Simulation summary

Task: estimate the rev-vdW-DF2 result for cubic BaPdSi [P2_13].
Answer: N(E) within ~0.4 eV of EF 0.350 states/eV per atom

Task: estimate the DFT-PBEsol result for Pt substituting for Ni (next to 4 Cu and 8 Ni) in Co3Ni4Cu [P4mm] (25% Pt).
Answer: N(E) within ~0.4 eV of EF 1.192 states/eV per atom, spin polarization around the Fermi energy -56.54 %, cell spin magnetic moment 6.925 μB and maximum local spin moment 1.736 μB

Task: estimate the DFT (LDA) result for Bi substituting for Ta (next to 4 Ta and 12 V) in HfTa3V8 [P3m1] (11.1% Bi).
Answer: N(E) within ~0.4 eV of EF 1.180 states/eV per atom

Q: What does DFT-r2SCAN give for Cs incorporated on the Ba sublattice (Cs_Ba) in tetragonal Ba2Pd4CuSn3 [P-4m2] (1 in 8)?
A: The N(E) within ~0.4 eV of EF is 0.541 states/eV per atom.

Task: estimate the rev-vdW-DF2 result for a neutral Pt vacancy (site 2 of 4) in Pt4S6SeTe [P3m1] (36-atom cell).
Answer: N(E) within ~0.4 eV of EF 0.321 states/eV per atom

Q: What does DFT-r2SCAN give for Sc5ZrSb6 [C2/m]?
A: The N(E) within ~0.4 eV of EF is 0.290 states/eV per atom.

Q: What does r²SCAN+SOC give for a neutral native Ru interstitial (Ru_i) in tetragonal La9Ru4In5 [I4/mmm] (36-atom cell)?
A: The N(E) within ~0.4 eV of EF is 0.657 states/eV per atom.

Q: What does DFT-r2SCAN give for In incorporated on the Ge sublattice (In_Ge) (site 4 of 4) in tetragonal Sn5Ge7 [P-4m2] (1 in 14)?
A: The N(E) within ~0.4 eV of EF is 0.135 states/eV per atom.

Task: estimate the DFT-PBEsol result for trigonal Pt2Ni3Sn4 [P3m1].
Answer: N(E) within ~0.4 eV of EF 0.447 states/eV per atom

Task: estimate the DFT-PBEsol result for CaLa3Pd12 [P4/mmm].
Answer: N(E) within ~0.4 eV of EF 0.513 states/eV per atom

Q: What does MS-PBEl give for Bi incorporated on the Pb sublattice (Bi_Pb) in tetragonal Cs2PbCrCl6 [I4/m] (1 in 4)?
A: The N(E) within ~0.4 eV of EF is 0.164 states/eV per atom, the spin polarization around the Fermi energy is 99.86 %, the cell spin magnetic moment is 17 μB and the maximum local spin moment is 3.769 μB.

Q: What does DFT-PBEsol give for Co incorporated on the Mn sublattice (Co_Mn) (site 1 of 2) in hexagonal WMn2 [P6_3/mmc] (4.17% Co)?
A: The N(E) within ~0.4 eV of EF is 1.190 states/eV per atom.

Q: What does r²SCAN+SOC give for Pt incorporated on the Au sublattice (Pt_Au) in orthorhombic Au2CuSn3 [Cmcm] (25% Pt)?
A: The N(E) within ~0.4 eV of EF is 0.362 states/eV per atom.

Q: What does DFT-PBEsol give for Pt substituting for Ru in Ru2Al3 [I4/mmm] (1 in 10)?
A: The N(E) within ~0.4 eV of EF is 0.245 states/eV per atom.

Q: What does BEEF-vdW give for Cd incorporated on the Pt sublattice (Cd_Pt) in Cu3Au-type PtCu3 (1 in 8) (remark: doubtful)?
A: The N(E) within ~0.4 eV of EF is 0.321 states/eV per atom.

Q: What does DFT-PBEsol give for monoclinic Y2ScIrGa3SnGe [Pm]?
A: The N(E) within ~0.4 eV of EF is 0.320 states/eV per atom, the GH is 60.66 GPa, the VRH-averaged elastic modulus E is 150.4 GPa, the maximum zone-centre vibrational frequency of the computational cell is 230.6 cm⁻¹, the ΔH_mix relative to Y2ScIrGa3Ge2 (Amm2) and Y2ScIrGa3Sn2 (Amm2) is 7.850 meV/atom and the isotropic Poisson ratio (VRH) is 0.240.

Task: estimate the DFT-r2SCAN result for Co incorporated on the Ge sublattice (Co_Ge) in A15 Mo3Ge [Pm-3n] (12.5% Co).
Answer: N(E) within ~0.4 eV of EF 0.552 states/eV per atom

Q: What does DFT-r2SCAN give for Pd incorporated on the Fe sublattice (Pd_Fe) in tetragonal Fe2B [I4/mcm] (1 in 16)?
A: The N(E) within ~0.4 eV of EF is 0.445 states/eV per atom, the spin polarization around the Fermi energy is -42.58 %, the cell spin magnetic moment is 35.11 μB and the maximum local spin moment is 2.620 μB.

Task: estimate the DFT-r2SCAN result for Ir incorporated on the In sublattice (Ir_In) (6-fold site) in rhombohedral In3Se4 [R-3m] (1 in 12).
Answer: N(E) within ~0.4 eV of EF 0.217 states/eV per atom

Q: What does MS-B86bl give for Hf incorporated on the Y sublattice (Hf_Y) (site 1 of 2) in hexagonal YPtAs [P6_3/mmc] (1 in 12)?
A: The N(E) within ~0.4 eV of EF is 0.283 states/eV per atom.

Q: What does DFT-r2SCAN give for a neutral Mo monovacancy (V_Mo) in cubic TiTaWMo [F-43m] (32-atom cell)?
A: The N(E) within ~0.4 eV of EF is 1.170 states/eV per atom.

Task: estimate the rev-vdW-DF2 result for a neutral Bi vacancy in Cs2Lu2Bi2S [I4/mmm] (35-atom cell).
Answer: N(E) within ~0.4 eV of EF 0.189 states/eV per atom

Task: estimate the BEEF-vdW result for tetragonal MnCu3In4 [I4/mmm].
Answer: N(E) within ~0.4 eV of EF 0.379 states/eV per atom, spin polarization around the Fermi energy 4.47 % and maximum local spin moment 3.247 μB

Q: What does DFT-PBEsol give for hexagonal Ti6TaAlC4 [P-6m2]?
A: The N(E) within ~0.4 eV of EF is 0.465 states/eV per atom.

Task: estimate the OFR2 result for Sc5SnSe4 [I4/m].
Answer: N(E) within ~0.4 eV of EF 0.540 states/eV per atom

Q: What does DFT-PBEsol give for Zn substituting for Rh in RhPd2Cu5 [Fmmm] (1 in 4)?
A: The N(E) within ~0.4 eV of EF is 0.731 states/eV per atom.

Q: What does HSEsol give for a neutral Rh monovacancy (V_Rh) (site 2 of 4) in orthorhombic Ir3Rh5 [Pmm2] (32-atom cell)?
A: The N(E) within ~0.4 eV of EF is 0.851 states/eV per atom.

Q: What does r²SCAN+rVV10 give for Mg incorporated on the vanadium sublattice (Mg_V) (site 1 of 3) in rhombohedral TiV3O6 [R3m] (1 in 9) (remark: doubtful: the cells may be in different spin or electronic states, so their differences needn't come from the stated change)?
A: The N(E) within ~0.4 eV of EF is 0.344 states/eV per atom.

Q: What does DFT-PBEsol give for a neutral Zn monovacancy (V_Zn) (site 2 of 2) in tetragonal Pd5AgZn4 [P4/mmm] (40-atom cell)?
A: The N(E) within ~0.4 eV of EF is 0.269 states/eV per atom.

Task: estimate the rVV10 result for In substituting for Ta in 1T-TaS2 [P-3m1] (1 in 9).
Answer: N(E) within ~0.4 eV of EF 0.463 states/eV per atom

Q: What does DFT-HSE06 give for a neutral S vacancy (site 6 of 7) in Mo3ReS7Te [Pm] (24-atom cell) (remark: doubtful: the cells may be in different spin or electronic states, so their differences needn't come from the stated change)?
A: The N(E) within ~0.4 eV of EF is 0.196 states/eV per atom, the spin polarization around the Fermi energy is 17.16 %, the cell spin magnetic moment is 1.104 μB and the maximum local spin moment is 0.389 μB.

Q: What does DFT-r2SCAN give for monoclinic SrHf14Si9 [C2/m] (middle pair)?
A: The N(E) within ~0.4 eV of EF is 0.503 states/eV per atom.